r2SCAN+rVV10 predicts that H diffusion along the coincidence interface of Cu(111) with two sheets of graphene (coincidence lattice of 12:13 surface meshes, azimuthal rotation 16.1°, graphene strained by -1.5% and -1.5%) (remark: the same calculation in r2SCAN missed its lab check; an idealized interface) has a segregation energy from its most stable site in bulk Cu (negative if bound) of -0.68 eV.